DFT results

Task: estimate the rev-vdW-DF2 result for an adatom of Y on free-standing monolayer 2H-MoS2 (remark: the same atoms are lower as another defect; such values missed their lab check).
Answer: transition level above valence band (+1/0) 1.04 eV, transition level below conduction band (+1/0) 0.69 eV, transition level relative to the vacuum level (+1/0) -5.12 eV, transition level above valence band (0/-1) 1.89 eV, transition level below conduction band (0/-1) -0.16 eV and transition level relative to the vacuum level (0/-1) -4.27 eV

Q: What does LAK on r²SCAN geometries give for an O atom (neighbours Ga at 1.88 Å (which has 4 O), Zn at 1.95 Å (4 O), Zn at 2.07 Å (4 O), Zn at 2.26 Å (5 O); H at 2.26 Å; 2.26 Å from the defect) at interstitial H (charge 0; as H on metal; nearest metals Zn at 1.8 Å, Ga at 2.6 Å, Ga at 2.7 Å, Ga at 2.9 Å and Zn at 3.1 Å) in amorphous mixed oxide of indium, gallium and zinc in the atomic proportions 2:3:1 (remark: a learned potential made the glass; this form is never the stable one in HSE06)?
A: The net s spin on the atom (in its PAW sphere) is 0.007 electrons and the net p spin on the atom (in its PAW sphere) is 0.134 electrons.

Q: What does optB86b-vdW on r²SCAN geometries give for nickel diffusing by the vacancy mechanism in HfN (Fm-3m, cubic) (on Hf's site, paired with a vacancy of Hf) (remark: not checked against measurements)?
A: The solute-vacancy binding energy (positive if they attract) is -0.01 eV.

Q: What does HSE06 give for an O vacancy near the interface of amorphous Al2O3 on amorphous SiO2 (0.5 Å into the amorphous SiO2 from interface 1, total charge +1, reaction: H in the O vacancy → the vacancy + H on a nearby anion) (remark: one path at one site in one model; more than one step, with one saddle converged; not checked against measurements)?
A: The forward barrier is 1.80 eV.

Q: What does PBE0-D3(BJ)//ωB97X-D3(BJ) give for gaseous SnMe3Cl (name: chlorotrimethyltin) (remark: not checked against measurements)?
A: The vertical ionization energy is 9.66 eV, the adiabatic ionization energy is 9.00 eV, the adiabatic electron affinity is 0.16 eV and the anion vertical detachment energy is 1.87 eV.

Task: estimate the PBE0-D3(BJ)//ωB97X-D3(BJ) result for the gas-phase dissociation PFBr → PF + Br (remark: not checked against measurements).
Answer: bond dissociation energy at 0 K 2.94 eV

Q: What does r²SCAN give for a primary Si recoil in Si (Fd-3m, cubic) (bonded to 4 Si, 144-atom cell at 0 K, kicked along [0.29 0 -1], 44° from pointing at a bonded neighbour, on a line that passes 1.4 Å from the Si atom 4.3 Å ahead, one trajectory after a recoil of 24.8 eV) (remark: not checked against measurements)?
A: The potential energy over the perfect crystal's (at the trajectory's highest frame) is 19.86 eV.

Q: What does PW6B95-D3(BJ)//ωB97X-D3(BJ) give for the gas-phase silylation Si(CH3)3(N(CH3)2) + SiH4 → CH3Si(CH3)2SiH3 + HN(CH3)2 (remark: not checked against measurements)?
A: The reaction enthalpy at 298 K is 58.5 kJ/mol.

Q: What does optB88-vdW//rev-vdW-DF2 give for bond scission in Mo(HBr)NBr* to give MoNBr* and HBr* on a β-Mo2N(001) slab terminated by Mo and N atoms (remark: the same calculation in rev-vdW-DF2 missed its lab check)?
A: The activation barrier from the adsorbed reactant is 0.22 eV.

Q: What does r²SCAN-D4/SMD//B3LYP-D4 with no outer waters give for the reaction [Pt(H2O)4]²⁺ + SO4²⁻ ⇌ [Pt(SO4)(H2O)3] + H2O in aqueous solution (ligand, in any protonation state: sulfate) (remark: the same calculation in ωB97M-V/SMD missed its lab check; the method's mean absolute error on like measurements is 8.8 log units)?
A: The log10 of the binding constant at 25 °C is 18.2.

Q: What does transition-state theory on r²SCAN+rVV10 give for the reaction [C5H7O2]* + Ru(cymene)(chd) → [C5H7O2]Ru(cymene)* + chd (Ru(cymene)(chd) = (1,3-cyclohexadiene)(p-cymene)ruthenium) at a full inhibitor layer of acetylacetone (enol) (bound by Hacac → C5H7O2* + ½ H2; 2.5 per nm²) on bare Ru(0001) (1.57 nm² cell, gas at 10 Pa) (remark: not checked against measurements; from a constrained structure, not a true saddle; other bonds change too; the products lie above the transition state; with estimated vibrations)?
A: The log10 of the net rate per site in s⁻¹, ignoring competing reactions (150 °C) is -25.2, the log10 of the net rate per site in s⁻¹, ignoring competing reactions (250 °C) is -20.4 and the log10 of the net rate per site in s⁻¹, ignoring competing reactions (350 °C) is -17.1.

Q: What does harmonic transition-state theory on RPBE//rev-vdW-DF2 give for splitting of chemisorbed CH3Cl into adsorbed CH3 and a chlorine adatom on Si-terminated C54-type TiSi2(111) (remark: the reactant is unbound in this method, so this means little)?
A: The log10 of the forward rate constant in s⁻¹ (200 °C) is 3.8, the log10 of the forward rate constant in s⁻¹ (300 °C) is 5.4 and the log10 of the forward rate constant in s⁻¹ (400 °C) is 6.5.

Q: What does r²SCAN+rVV10 give for the reaction Hf* + 4 F* + 3 SiBr4(g) → Hf vacancy + HfFBr3(g) + 3 SiFBr3(g) at a top Hf atom (originally bonded to already come out onto the surface, 6.3 Å from its site, and has 6 F) on F-covered monoclinic HfO2(-111), 18.3 F atoms/nm² (in a rebuilt form of the surface, 1.31 nm² cell) (remark: this method missed its lab check on which materials etch; the surface has many rebuilt forms, and lower ones may exist; the surface is metastable, as it has a lower form)?
A: The overall reaction energy per atom removed is 1.76 eV.

Task: estimate the B2GP-PLYP-D3(BJ)//ωB97X-D3(BJ) result for gaseous [MgF2]2 (name: magnesium difluoride dimer).
Answer: vertical ionization energy 13.00 eV

Task: estimate the r²SCAN+rVV10 result for Hf-substituted perovskite CaTiO3 (4 Hf on Ti sites per 8 formula units) (one quasi-random cell, stress-free, space group P1, pseudocubic axes a ≤ b ≤ c) (remark: not checked against measurements; includes local shifts around the defects).
Answer: mean polar displacement of Ti along a 0.058 Å, mean polar displacement of Ti along b 0.041 Å and mean polar displacement of Ti along c 0.059 Å

Q: What does r²SCAN molecular dynamics give for the recoil ejection of Mo from the surface of clean (211) surface of molybdenum (kick along the outward normal to the Mo atom, which has 8 Mo-Mo bonds to the surface and is outermost, 0.97 nm² cell at 0 K, one trajectory after a recoil of 7.444 eV)?
A: The rise of the Mo (at 14.89 fs) is 0.56 Å, the rise of the Mo (at 28.43 fs) is 1.00 Å, the rise of the Mo (at 47.36 fs) is 1.53 Å, the rise of the Mo (at 69.83 fs) is 2.06 Å, the rise of the Mo (at 92.15 fs) is 2.51 Å and the rise of the Mo (at 124.73 fs) is 3.04 Å.

Q: What does HSE06-D3(BJ)//r²SCAN+rVV10 give for the reaction H2(g) + Cl* → H* + HCl(g) (exchange with a surface group; the two bonds swap partners) at a surface Si atom on otherwise H-terminated 4H-SiC(0001) (a neighbouring Si bears H, 0.98 nm² cell) (remark: not checked against measurements)?
A: The adsorption energy before reaction (negative if bound) is -0.05 eV, the reaction energy (from the separated reactants to the separated products) is 0.99 eV, the reaction energy (from the separated reactants to the adsorbed products, before desorption) is 0.83 eV and the desorption energy of the gaseous product is 0.16 eV.

Q: What does r²SCAN+rVV10 give for the reaction La(en)* + 3 F* → La vacancy + LaF3(en)(g) (en = ethylenediamine) at a top La atom (originally bonded to 9 F) on LaF3(0001) (1.33 nm² cell) (remark: not checked against measurements)?
A: The desorption energy of the etch product is 6.36 eV.

Q: What does scalar-relativistic LDA give for the isolated neutral Rh–Ta diatomic system (lowest electronic state found, head-on collision, by centre-of-mass energy) (remark: not checked against measurements; lacks spin-orbit coupling, which matters here)?
A: The distance of closest approach (at 1 eV) is 1.613 Å, the distance of closest approach (at 3 eV) is 1.577 Å, the distance of closest approach (at 10 eV) is 1.491 Å, the distance of closest approach (at 30 eV) is 1.353 Å and the distance of closest approach (at 100 eV) is 1.146 Å.

Q: What does optB88-vdW on rev-vdW-DF2 geometries give for an ordered monolayer of the phosphonic acid C4H11O3P (R-PO(OH)2 → RPO3H* + ½ H2, R = butyl) on bare Au(111) (3.92 molecules per nm², 2 per cell) (remark: not checked against measurements; noisy by about 0.05 eV; without the herringbone reconstruction)?
A: The work function of the uncoated surface is 5.51 eV.

Q: What does RPBE//rev-vdW-DF2 give for the reaction Al(C2H5)2(acac)* → Al(C2H5)(acac)* + C2H5* on Al/Ni-terminated NiAl(110) (acac: acetylacetonate) (remark: this method puts whole depositions too far uphill)?
A: The reaction energy (each species adsorbed separately) is -1.02 eV.

Task: estimate the PBEsol (partly with r²SCAN force constants) + T-matrix and Boltzmann transport result for a strontium-on-gallium substitution (SrGa) in wurtzite GaN (P63mc, hexagonal) (charge -1, no free-carrier scattering, 1e20 defects/cm³) (remark: the same calculation in r2SCAN missed its lab check on dopants that give free carriers; the defect's scattering is probably a little low; from a small supercell, whose images affect the defect strongly).
Answer: mean phonon-defect scattering rate (1 THz) 0.34 ns⁻¹, mean phonon-defect scattering rate (1.5 THz) 2.3 ns⁻¹, mean phonon-defect scattering rate (2 THz) 15 ns⁻¹, mean phonon-defect scattering rate (3 THz) 190 ns⁻¹, mean phonon-defect scattering rate (4 THz) 63 ns⁻¹ and mean phonon-defect scattering rate (6 THz) 40 ns⁻¹

Task: estimate the ωB97M-V/SMD//B3LYP-D4 result for the first intermediate in the aqueous cleavage of the Ge-Ge bond of Ge(GeH3)(SiH3)(OH)-GeH3 (a cluster model of SiGe) by OH⁻ (3 further explicit waters, etchant at 1 mol/L, associative path; at this point: adduct).
Answer: Ge-Ge Wiberg bond order (bond to the leaving group) 0.96, intrinsic atomic orbital charge on the central Ge 0.42 e and intrinsic atomic orbital charge on the leaving Ge 0.26 e

Q: What does LAK on r²SCAN geometries give for an In atom (neighbours O at 2.06, 2.11, 2.14, 2.23, 2.29 and 2.40 Å; nearest metal Ga at 2.99 Å; 5.51 Å from the defect) at an O vacancy (charge +1; the missing O was bonded to 2 In and 1 Ga; nearest metals In at 2.0 Å, Ga at 3.1 Å, In at 3.1 Å, Ga at 3.2 Å and Ga at 3.2 Å) in amorphous In-Ga mixed oxide with a molar In-to-Ga ratio of 1:1 (remark: a learned potential made the glass; this form is never the stable one in HSE06)?
A: The net s spin on the atom (in its PAW sphere) is 0.001 electrons, the net p spin on the atom (in its PAW sphere) is 0.001 electrons and the net d spin on the atom (in its PAW sphere) is 0.001 electrons.